At the optB88-vdW on rev-vdW-DF2 geometries level, an ordered monolayer of the thiol C6HF5S (R-SH → RS* + ½ H2, R = pentafluorophenyl) on bare Ni(111) surface (grafting density 2.75 molecules/nm², 1 per simulation cell) (remark: not checked against measurements; uncertain by about 0.2 μB; a lower structure may have been missed) shows a m_spin(coated FM slab) − m_spin(uncoated FM slab) of -0.8 μB per molecule.